| Crystal | Space group | Case | Method | Remark | Result |
|---|---|---|---|---|---|
| UOS | P4/nmm | bromine on the sulfur site, 1 in 8 | DFT-r2SCAN | doubtful: it includes the strain energy of another functional's geometry | substitution energy 0.38 eV |
| CdHgZnS3 | P2_1 | (100) facet, 18.1 Å film | DFT-HSE06 | - | calculated band gap 2.17 eV |
| Cr2Co | I4/mmm | - | r²SCAN-L | doubtful: it includes the strain energy of another functional's geometry | formation energy 0.17 eV/atom |
| SrInP | Pnma | - | DFT-r2SCAN | - | volume 27.8 Å³/atom |
| Rh2AgSi | P4/mmm | (110) facet, 8.1 Å film | r²SCAN+SOC | doubtful: it includes the strain energy of another functional's geometry | surface energy 1.71 J/m2 |
| TiNb2Si2 | P4/mbm | (100) facet, 10.0 Å film | DFT-PBEsol | - | surface energy 3.04 J/m2 |
| Zr3TiTa6Si8 | P1 | - | DFT-HSE06 | - | formation energy -0.88 eV/atom |
| Na2TiO3 | - | (001) surface slab, about 8 Å thick, with K for the outermost Na | HSEsol | - | electron affinity 0.61 eV |
| RbNiBr3 | P63/mmc | (10-10) surface, 6.3 Å film | DFT-r2SCAN | not the ground state | surface energy 0.12 J/m2 |
| Mg2HgZnSe4 | I-42m | - | DFT-r2SCAN | - | calculated widest gap near the Fermi level 1.610 eV; calculated gap between filled and empty levels 1.610 eV |
| 2H-NbS2 | P6_3/mmc | lanthanum on the niobium site, 1 in 8 | MS-B86bl | doubtful: it includes the strain energy of another functional's geometry | substitution energy 0.89 eV |
| MgAl2O4 | Cmcm | nickel on the aluminum site, 1 in 20 | TM | - | net spin moment of the cell 1 μB; largest spin moment on one atom 0.800 μB |
| Ti3Al2 | C2/m | - | DFT-PBEsol | - | calculated band gap 0.00 eV |
| Pb4SnS2Se3 | R-3m | - | DFT-r2SCAN | - | lattice constant a 4.289 Å; lattice constant c 52.53 Å; density 7.430 g/cm³; mean distance to the nearest neighbour 3.011 Å; shortest distance between two atoms 2.997 Å |
| Zr2TiAl3 | P6_3/mmc | - | HSE12s | - | density of states within about 0.4 eV of the Fermi level 0.675 states/eV per atom |
| Tl2ZnSiTe4 | I-42m | (100) facet, 12.5 Å film | DFT-PBEsol | - | ionization potential 5.21 eV |